{"compound": "PtNi2CuCo4", "space_group": "P4mm", "method": "DFT (r2SCAN)", "density [g/cm³]": 10.95, "mean distance to the nearest neighbour [Å]": 2.504, "lattice constant a [Å]": 2.529, "lattice constant c [Å]": 14.50, "mean distance from the Co site to its first shell of neighbours [Å]": 2.665}
{"compound": "C₆H₈S₄", "space_group": "P1", "system": "at p = 4 GPa", "method": "HSE06+BSE", "binding energy of the lowest direct exciton [eV]": 1.678, "energy of the lowest bright exciton [eV]": 2.416}